Fe2B3 in P63/mmc
functional: DFT-r2SCAN
magnetic moment: 0.00 μB/atom